Simulation summary

Compound & Space group & System & Method & ΔE$_{sub}$ [eV] \\
\hline
rutile tin dioxide & - & nitrogen substituting for oxygen (N$_{\mathrm{O}}$), (001)-oriented, in-plane biaxial strain of -0.8%, 1 of 16 sites doped & GGA-PBEsol & 4.59 \\
R8 silicon & R$\bar{3}$ & arsenic at a substitutional site (As$_{\mathrm{Si}}$) (site 1 of 2), 1/32 substitution & PET-OMat-S (machine-learned potential) & 0.12 \\